| crystal | symmetry | case | functional | electronic density of states near the Fermi level (within about 0.4 eV) [states/eV per atom] | spin polarization ratio near the Fermi energy [%] | maximum spin magnetic moment on a single atom [μ_B] | E_strained − E_unstrained [meV/atom] | mean in-plane stress σ∥ (positive = tensile) [GPa] |
|---|---|---|---|---|---|---|---|---|
| Sc4Mn2Fe2Si3Ge | Pm | -1.5% biaxial strain in the (010) plane | r2SCAN | 0.659 | -15.27 | 3.467 | 3.809 | -2.665 |